First-principles data

compound & space group & system & method & remark & result \\
\hline
SiO$_{2}$(101) (α-cristobalite, 4.9 single silanols/nm²) & - & band of the symmetric Si-C stretch of CH3 bonded to Si (mixed with the symmetric Si-O stretch of O bonded to two Si; one mode per cell) at the reacting site before the step O-SiMe3* + Si2Cl6 → O-Si(SiCl3)Cl2* + SiMe3Cl (earlier: SiMe3(NMe2) binds at O-H and loses NMe2 as HNMe2; SiCl3 = trichlorosilyl), 1.6 nm² cell & r²SCAN+rVV10 & such values missed their lab check in r2SCAN+rVV10; less sure, as it couples to atoms that were held & ω$_{harm}$ 600 1/cm; harmonic frequency ω of the deuterated analog (D for H) 545 1/cm \\
β-Si3N4(0001) with 6.0 NH2 and 6.0 NH per nm² & - & band of the antisymmetric deformation of CH3 bonded to C (mixed with the scissor of CH2 bonded to two C; 3 modes per cell) at the reacting site after the step N-H* + Si(nPr)(OMe)3 → N-Si(nPr)(OMe)2* + MeOH, 1.5 nm² cell & r²SCAN+rVV10 & such values missed their lab check in r2SCAN+rVV10; the product may have lower forms & intensity-weighted harmonic frequency ΣI_iω_i/ΣI_i 1484 1/cm; harmonic frequency ω of the deuterated analog (D for H) 1074 1/cm \\
Si(001)-2×1 surface without adsorbates & - & band of the bend of GeH bonded to Ge and two Si (2 modes per cell) at the reacting site after the step Ge2H6(g) → Ge2H5* + H* (at the two atoms of one dimer (bare Ge and bare Ge)), 2.4 nm² cell & rev-vdW-DF2 & the product may have lower forms & intensity-weighted harmonic frequency ΣI_iω_i/ΣI_i 533 1/cm \\
hafnium oxide & #29 & Al$_\text{Hf}$-Si$_\text{Hf}$ complex, charge -1, C1 symmetry, local vibrational mode: the 3rd highest of 3 & PBEsol at r²SCAN's lattice & its lab check passed, but had no case like this; may lie within the host's longitudinal optical band & harmonic vibrational wavenumber 806 1/cm \\